Calculated properties

| Formula | Symmetry | System | Method | Remark | Result |
|---|---|---|---|---|---|
| cinnabar HgTe | - | Ag dopant on a Hg site, in the growth that favours it most | r²SCAN+rVV10 with HSE06 band edges | - | formation energy with Fermi level in mid gap 0.04 eV |
| zinc-blende CdTe | F-43m, #216 | As dopant on a Te site neighboring a Cd monovacancy | HSE06 hybrid DFT | As_Te–v_Cd(+3) can rearrange into a lower defect; As_Te–v_Cd can rearrange into a lower defect; the host may rearrange around As_Te(+1) | binding energy (positive if they attract) (As_Te(+1) + v_Cd(0) + 2 h⁺ → As_Te–v_Cd(+3)) 2.39 eV |
| Na2MgSn | P63/mmc, #194 | (0001) face, Na-terminated, with MgSn beneath | r2SCAN meta-GGA | - | surface energy 0.25 J/m² |
| zinc-blende GaAs | - | diffusion of the Al_{Ga}-V_{Ga} complex, -3 charge state | r2SCAN meta-GGA | this method missed its lab check | migration barrier (in all three dimensions) 2.03 eV |
| chalcopyrite CdGeAs2 | I-42d | Cd on Ge's site | r²SCAN+rVV10 with HSE06 band edges | further charges may be stable | transition level above valence band (-1/-2) 0.28 eV; transition level below conduction band (-1/-2) 0.24 eV |
| luzonite Cu3AsS4 | - | Cu monovacancy, site 2a at 0 0 0, in the growth that favours it most | r²SCAN with HSE06 band edges | - | formation energy with Fermi level in mid gap 0.18 eV |
| Ca3AlP3 | Pnma, #62 | Al antisite on the Ca site, site 4c at 0.27 0.25 0.29, in the growth that favours it most | r²SCAN with HSE06 band edges | - | formation energy with Fermi level in mid gap 0.92 eV |
| Ag2ZnSiO4 | Pc | (10-1) surface, ending in O over Ag2ZnSi, from the bulk band edges | HSE06 hybrid DFT | - | electron affinity 4.95 eV |
| β-Si3N4 | P63/m, #176 | C in an interstitial position | r²SCAN with HSE06 band edges | - | unpaired electrons (charge +4) 0.00; unpaired electrons (charge +3) 1; unpaired electrons (charge +2) 0.00; unpaired electrons (charge +1) 1; unpaired electrons (charge 0) 0.00; unpaired electrons (charge -1) 1 |
| AgGaGeS4 | I-4, #82 | S monovacancy, in the growth that favours it most | r²SCAN with HSE06 band edges | - | formation energy with Fermi level in mid gap 1.53 eV |
| GdO2 | C2/m | (11-1) surface, ending in O over O and Gd, from the bulk band edges | HSE06 hybrid DFT | - | electron affinity 1.06 eV |
| Sc5Si3 | P63/mcm | (10-11) surface, ending in half a plane of Sc over Si | r2SCAN meta-GGA | - | surface energy 1.65 J/m² |
| Mg3Sn | P63/mmc | (10-10) surface, ending in 2 Mg over MgSn | r2SCAN meta-GGA | - | outer atoms move out from slab middle (Mg) -0.05 Å |
| Al2Ge2O7 | C2/c | Al on Ge's site | r²SCAN with HSE06 band edges | - | transition level above valence band (+1/0) 0.54 eV; transition level below conduction band (+1/0) 5.09 eV; transition level above valence band (0/-1) 1.62 eV; transition level below conduction band (0/-1) 4.00 eV |
| spinel Er2MgSe4 | - | Er self-interstitial, in the growth that favours it most | r²SCAN+rVV10 with HSE06 band edges | further charges may be stable | formation energy with Fermi level at valence band top (charge +3) -4.05 eV; formation energy with Fermi level at valence band top (charge +2) -2.42 eV; formation energy with Fermi level at valence band top (charge +1) -0.35 eV; formation energy with Fermi level at valence band top (charge 0) 1.80 eV |
| LaCuxPt1−xGe2 (x = 0.75) | Cmcm, #63 | random alloy | r2SCAN meta-GGA | - | energy of formation -0.76 eV per atom |